{"compound": "hexagonal TaN (tantalum(III) nitride)", "space_group": "P-6m2, #187", "system": "Ti diffusion via vacancies, on Ta's site, paired with a vacancy of Ta", "method": "RPBE on r2SCAN geometries", "remark": "not checked against measurements; a lower path may be missing; activation energies built on it missed their lab check", "Em in the (001) plane [eV]": 3.46, "E_saddle,max (solute hops) − E_min (solute–vacancy pair) [eV]": 2.64}
{"compound": "gas-phase dissociation GeMe3(OtBu) → GeMe3 + OtBu", "method": "B2GP-PLYP-D3(BJ)//ωB97X-D3(BJ)", "remark": "not checked against measurements", "ΔE_diss(0 K) [eV]": 4.11}
{"compound": "pristine (101) facet of anatase TiO2", "system": "surface Ti atom (bonded to 5 O, and to N of the adsorbate; 0.5 Å below the adsorbate-free surface's top heavy atom) beside the adsorbed product of the step Hf(NMe2)4 → Hf(NMe2)3* + NMe2*, coverage 0.86 per nm²", "method": "PBEsol ΔSCF on r2SCAN+rVV10 geometries", "remark": "its lab check passed, but had no case like this; its calibration, in a metal, may not carry over; the product may have lower forms; less sure, as electrons probably drifted into a level that the hole pulls down; less sure for a transition metal in a compound", "Ti 2p3/2 BE (vs. E_vac of the adsorbate-free surface, one-point calibration to experiment) [eV]": 462.39}
{"compound": "the gas-phase dissociation BCpCl2 → BCpCl + Cl", "method": "PBE0-D3(BJ)//ωB97X-D3(BJ)", "remark": "not checked against measurements", "ΔE_diss(0 K) [eV]": 4.78}